According to HISS, the (10-10) surface of SrCu3 [P63/mmc] (10.8 Å film) has a calculated band gap of 0.0 eV. According to DFT (PBEsol), the (100) surface of RuN2 [Pnnm] (4.1 Å film) has a calculated band gap of 0.0 eV.